First-principles data

| compound | space group | case | functional | static dielectric constant |
|---|---|---|---|---|
| Ga2SeTe2 | Imm2, #44 | +1% equibiaxial strain in (001) | r²SCAN | 11.4 |
| barium hexafluorosilicate | Fm-3m, #225 | - | GGA-PBEsol | 4.7 |
| MgO6Sc2Si | R-3, #148 | - | r²SCAN | 15.7 |
| H6PdSr | R-3m, #166 | - | r²SCAN | 12.6 |
| Ge2H6KNa | Pm, #6 | - | GGA-PBEsol | 11.1 |
| AsBaLuO6Sr | F-43m, #216 | - | r²SCAN | 22.3 |
| sodium alanate | Cmcm, #63 | - | GGA-PBEsol | 6.8 |
| Y2ScCu2AgO6 | C2 | - | r²SCAN | 11.5 |